{"formula": "ordered LiAl₀.₅Ga₀.₅Te₂", "sg": "I-4, no. 82", "xc": "PBEsol", "direction-averaged hole mass mh (harmonic mean) [m₀]": 0.378, "Voigt–Reuss–Hill shear modulus [GPa]": 12.34, "VRH-averaged elastic modulus E [GPa]": 32.52, "highest phonon frequency at q = 0 for the cell used in the calculation [1/cm]": 323.7, "energy of mixing ΔE_mix (reference states: LiGaTe₂ and LiAlTe₂, both in space group I-42d) [meV per atom]": 0.737, "VRH Poisson's ratio": 0.318}
{"formula": "PbSn₂O₃", "sg": "P2₁/m, no. 11", "xc": "MACE-MPA-0 (machine-learned potential)", "ΔHf [eV/atom]": -1.38}